Computed values

Ir(Me-amd)(CO)2 + CH3 → Ir(CH3NC(CH3)NCH2)(CO)2 + CH4 in the gas phase, Me-amd: N,N'-dimethylacetamidinate by ωB97X-D3(BJ) -> Hirshfeld charge q(Ir) in the first product 0.03 e, d(C–H) of the new bond in the second product 1.10 Å, MBO of the newly formed C–H bond in product 2 1.00, C Hirshfeld charge (product 2) -0.17 e